formula & case & functional & remark & result \\
\hline
initially clean (100) surface of cubic TaN after 1.3 N per nm² were each replaced by 2 O & 0.77 nm² cell & r2SCAN+rVV10 & a rebuilt layer, which a real surface needn't reach; from a provisional projection; r2SCAN+rVV10's magnetism here may be an artefact; the starting surface has a lower form & baseline mean ICOHP per surviving Ta–N back bond, prior to modification, surface Ta that goes on to bond 1 added O -4.00 eV; ⟨ICOHP⟩ of intact Ta–N backbonds, after modification, surface Ta with 1 added O -7.43 eV \\
initially bare β-Si3N4(10-10) surface at an adsorbed H coverage of 13.6 nm⁻² & 1.32 nm² cell & r2SCAN+rVV10 & a rebuilt layer, which a real surface needn't reach; from a provisional projection & baseline mean ICOHP per surviving Si–N back bond, prior to modification, surface Si that goes on to bond 1 added H -8.71 eV; ⟨ICOHP⟩ of intact Si–N backbonds, after modification, surface Si with 1 added H -7.89 eV \\